1. AlGa3Ti2O10 in Cm, No. 8: DFT (PBEsol) volume 10.9 Å³ per atom
2. Ti6ZnBi in Pm-3, No. 200, Ge replacing Bi, on 1 of 4 sublattice sites: r2SCAN meta-GGA substitution energy -1.37 eV